Q: What does r2SCAN give for a Ga atom (bonded to 4 O at 1.81 to 1.90 Å) (the higher in coupling of 2 such) in low-density a-InGaZnO4 model with ρ = 4.75 g·cm⁻³ (melt-quench model no. 8, without defects) (remark: such values missed their lab check; a learned potential made the glass)?
A: The ⁷¹Ga NMR quadrupolar coupling parameter C_Q is 26.3 MHz and the EFG asymmetry parameter η is 0.76.